Calculated properties

When the zirconium nickel platinum germanide Zr2NiPtGe2 (space group P-4m2, no. 115) is calculated with PBEsol, the electron band mass is 0.65 m_e.
We ran PBE+D3(BJ) on a sheet of Janus SnSSe (space group P3m1, no. 156) (2 monolayers) and found that its electron band mass is 0.34 m_e.
When Y2TaNbO8 (space group P2) is calculated with r²SCAN, the electron band mass is 3.78 m_e.
We ran WC on SrHBr (strontium hydride bromide) (space group P4/nmm, no. 129) and found that its electron band mass is 0.52 m_e.
We ran PBE on HfSnSi2O8 (space group P1) and found that its electron band mass is 0.95 m_e.
When CsHgSbS3 (space group Cmc21, no. 36) is calculated with LDA, the electron band mass is 0.28 m_e.
When Al2InB3N6 (space group Cm, no. 8) is calculated with PBE, the electron band mass is 0.43 m_e.
When a sheet of In4Te2SeS (space group Pm, no. 6) (layer count 1) is calculated with LDA, the electron band mass is 0.19 m_e.
When the lanthanum silver copper selenide La2AgCuSe4 (space group Pma2, no. 28) is calculated with BLYP, the electron band mass is 0.40 m_e.
When a sheet of Sn2S3Se (space group Cm, no. 8) (2 monolayers) is calculated with rev-vdW-DF2 (remark: doubtful), the electron band mass is 0.38 m_e.
We ran r²SCAN on WSSe (space group R3m, no. 160) and found that its electron band mass is 0.50 m_e.
When the strontium hafnium titanium oxide Sr2HfTiO6 (space group I4/m, no. 87) is calculated with PBE (remark: doubtful), the electron band mass is 0.79 m_e.
When SnCSi22 (space group Amm2) is calculated with GFN1-xTB (tight binding) (remark: doubtful), the electron band mass is 0.38 m_e.
When tetradymite-type Bi2Te2Se (space group R-3m, no. 166) is calculated with r²SCAN+D3(BJ), the electron band mass is 0.11 m_e.
We ran revTPSS on In4BrCl3 (space group Cm, no. 8) and found that its electron band mass is 0.27 m_e.
We ran r²SCAN+rVV10 on the cesium thallium tin chloride CsTl3Sn2Cl12 (space group P-4m2, no. 115) and found that its electron band mass is 0.46 m_e.
We ran optB88-vdW on WMoSeTe3 (space group Imm2, no. 44) and found that its electron band mass is 0.75 m_e.
When ScSnGeSbSe5 (space group P3m1, no. 156) is calculated with r²SCAN, the electron band mass is 0.61 m_e.
We ran PBE+D3(BJ) on ZrNBr (zirconium nitride bromide) (space group R-3m, no. 166) and found that its electron band mass is 0.85 m_e.
We ran GFN1-xTB (tight binding) on Ge3C5 (space group P-43m, no. 215) and found that its electron band mass is 0.77 m_e.
When a sheet of GeO (germanous oxide) is calculated with LDA, the electron band mass is 0.56 m_e.
We ran mBJ on Mg2TeSe (space group R-3m, no. 166) and found that its electron band mass is 0.28 m_e.
We ran PBE on CaPbZrHfO6 (space group R3m, no. 160) (remark: doubtful) and found that its electron band mass is 0.47 m_e.
When the cadmium mercury zinc telluride CdHgZnTe3 (space group Imm2, no. 44) is calculated with GLLB-SC, the electron band mass is 0.04 m_e.
We ran r²SCAN on Al5In3P4As2Sb2 (space group Cm) and found that its electron band mass is 0.17 m_e.
We ran r²SCAN on ScAlInGaO6 (space group R3) and found that its electron band mass is 0.36 m_e.
We ran r²SCAN on Al2TaNbO8 (space group Cmmm) and found that its electron band mass is 0.94 m_e.
When the potassium rubidium tin oxide KRbSn2O3 (space group R-3m, no. 166) is calculated with PBE+D3(BJ), the electron band mass is 0.29 m_e.
We ran PBE on a sheet of Sb8Te7S5 and found that its electron band mass is 0.14 m_e.
We ran r²SCAN on the cesium rubidium potassium bromide Cs2Rb3KBr6 (space group Cmmm, no. 65) and found that its electron band mass is 0.34 m_e.
We ran r²SCAN on a sheet of In10AlGaTe12 and found that its electron band mass is 0.23 m_e.
When a sheet of PbSe (space group Cmcm) (1 layer) is calculated with GLLB-SC, the electron band mass is 0.15 m_e.